* amorphous SiO2 with an OH coverage of 4.1 nm⁻², etch step (*O)2SiF2 + HF(g) + HF(g) → (*O)SiF3 + *OH + HF(g) (HF breaking the Si-O back bond, with a second HF as the proton's relay), site with one Si atom initially bonded to two F (1.58, 1.58 Å) and two O (1.59, 1.61 Å), 1.45 nm² surface cell: ωB97M-V//r2SCAN+rVV10 with a CCSD(T) cluster correction (remark: r2SCAN+rVV10 missed its lab check on barriers; one patch of a glass that a learned potential made; one site of one small amorphous model; the reference surface relaxed to a lower form; the surface is metastable, as it has a lower form) intrinsic activation energy (relative to the adsorbed reactant) 1.07 eV, transition-state energy relative to the separated reactants 0.09 eV, reverse barrier from the adsorbed products 0.99 eV
* supported Sn_2 cluster on bare AlN(10-10), most favorable adsorption geometry found, cluster unreacted with the surface: PBEsol (remark: the same calculation in r2SCAN+rVV10 missed its lab check) E_b/n relative to isolated adatoms (positive = attractive) 0.24 eV, E_detach (one atom to an isolated adatom) 0.47 eV